Simulation summary

Task: estimate the r²SCAN+rVV10 result for CsAtCl<sub>2</sub> in R-3m, No. 166.
Answer: energy spacing of the two uppermost valence bands 0.34 eV

Q: What does r²SCAN give for BaPt in P6<sub>3</sub>/mmc, No. 194?
A: The shortest Pt–Pt bond length is 2.73 Å and the minimum Ba–Pt interatomic distance is 3.24 Å.

Q: What does r²SCAN give for Sc<sub>3</sub>PtO in Cmcm, No. 63?
A: The Bader partial charge averaged over Sc sites is 1.48 e, the Bader partial charge averaged over Pt sites is -2.74 e and the Bader partial charge averaged over O sites is -1.55 e.

Q: What does r²SCAN+rVV10 give for NaInNpS4 (sodium indium neptunium sulfide) in Imma?
A: The electron effective mass along the b axis is 3.4 m₀ and the electron m* (∥ c) is 43 m₀.

Task: estimate the r²SCAN result for Mg<sub>4</sub>NiRh in I422, No. 97.
Answer: product of resistivity and electron mean free path along the least favourable axis 18.6 ×10⁻¹⁶ Ω m²

Task: estimate the r²SCAN result for Nb<sub>6</sub>RhIr in Pm-3, No. 200.
Answer: density of states at the Fermi level 0.55 per eV per atom

Q: What does r²SCAN give for KTl<sub>2</sub>AgF<sub>8</sub> in Pmmm, No. 47?
A: The bandgap (r2SCAN, SOC not included) is 0.44 eV.

Task: estimate the HSE06 result for Rb<sub>3</sub>FeS<sub>3</sub> in P2<sub>1</sub>/c, No. 14.
Answer: theoretical band-gap energy 2.89 eV